Simulation summary

| formula | symmetry | system | theory | remark | static k value |
|---|---|---|---|---|---|
| Rb2SBr6 | Fm-3m | - | PBEsol | - | 10.0 |
| BaNiF6 | R-3m | - | PBEsol | - | 9.4 |
| K3AuC4N4 | R3c | - | r2SCAN+D3(BJ)-ATM | - | 5.9 |
| NaLi3ZrSe4 | P-43m | - | r2SCAN | - | 6.0 |
| Cs3SeO4F | P-43m | - | PBEsol | - | 7.2 |
| InGaAl2P4 | Cm | -1.5% biaxial strain in the (001) plane | r2SCAN | - | 10.6 |
| Sc3In2GaN6 | P3m1 | +1.12% shear strain between [1-100] and [0001] | r2SCAN | - | 12.5 |
| RbKSe5 | Cm | - | PBEsol | doubtful | 23.2 |
| LuZnPO | R-3m | -2.4% uniaxial strain along [1-100] | r2SCAN | doubtful | 17.7 |
| Cs2MgH4 | I4/mmm | - | r2SCAN | - | 9.2 |
| CsC2O2 | C2/m | - | r2SCAN | - | 5.8 |
| HfSiS4 | I4_1/amd | - | PBEsol | - | 14.8 |